Computed values

[DFT (PBE)] ScLuAl₂O₆ (I4̄2m, No. 121): density = 6.274 g/cm³, mean distance to the nearest neighbour = 1.940 Å, lattice constant a = 5.183 Å, lattice constant c = 7.289 Å, mean distance from the Sc site to its 12 nearest neighbours = 2.601 Å
[DFT (PBEsol)] CdSnP2 (P3m1), +1.5% uniaxial strain along [11-20], other dimensions held: mean distance to the nearest neighbour = 2.511 Å, shortest distance from Cd to its first shell of neighbours = 2.496 Å, longest distance from Cd to its first shell of neighbours = 2.648 Å
[DFT-LDA] Hg2SSe (Cm), +2.4% biaxial strain in the (010) plane: energy relative to the unstrained cell = 7.303 meV/atom, mean in-plane stress, positive in tension = 1.877 GPa
[AM05] YSc₂In₂N₅ (Imm2, No. 44) (remark: doubtful): hole mass (harmonic mean over directions) = 0.366 m_e
[MACE-MPA-0 (machine-learned potential)] CsLaBi (I4/mmm, No. 139) (remark: without LO-TO splitting): highest zone-center phonon = 102 cm⁻¹
[MACE-MPA-0+D3(BJ) (machine-learned potential)] GaAlB₂N₄ (P6̄m2, No. 187) (remark: without LO-TO splitting): highest zone-center phonon = 1176 cm⁻¹
[PET-OMat-S+D3(BJ) (machine-learned potential)] In₃V₃N₈ (P6̄, No. 174), -0.8% biaxial strain parallel to (0001): energy relative to the unstrained cell = 1.041 meV/atom, mean in-plane stress, positive in tension = -1.416 GPa
[HSE06@PBE] InGa₂AlO₆ (R3, No. 146), -0.75% uniaxial strain parallel to [11̄00]: calculated smallest direct gap = 4.825 eV
[DFT-LDA] Sn4STe7 (P3m1), on the lattice of Mo4STe7: calculated band gap = 0.00 eV
[DFT (PBE)] InGa₂Al₂As₅ (Cm, No. 8), -2% uniaxial strain parallel to [010]: electron effective mass = 0.04 electron masses
[DFT (PBEsol)] PtCu (I4₁/amd, No. 141): density of states within about 0.2 eV of the Fermi level = 0.830 states/eV per atom, mean Fermi velocity = 2.785 10⁵ m/s
[SevenNet-0+D3(BJ) (machine-learned potential)] LuInGa₂O₆ (P3̄m1, No. 164): formation energy = -2.36 eV per atom
[HSE06 hybrid DFT] ordered Mg₀.₂₅Zn₀.₇₅Se (P3m1, No. 156): calculated smallest direct gap = 2.457 eV
[PBE+U] Sr2YV3O8 (P4/mmm): magnetic moment = 0.43 μB per atom
[DFT-LDA] Li2Pt (P6/mmm) (remark: doubtful): density of states within about 0.2 eV of the Fermi level = 0.232 states/eV per atom
[PET-MAD-S 1.6+D3(BJ) (machine-learned potential)] ZrSi₃O₈ (P2/m, No. 10): shear modulus (Hill average) = 176.0 GPa, Young's modulus (Hill average) = 434.1 GPa, Poisson's ratio (Hill average) = 0.233, longitudinal speed of sound in a polycrystal = 10.36 km/s, transverse speed of sound in a polycrystal = 6.111 km/s, elastic Debye temperature = 972.4 K